Crystal  Space group  Theory  Work function [eV]
hexagonal SrAl5 (30-31) surface  P6/mmm  r²SCAN+rVV10  3.56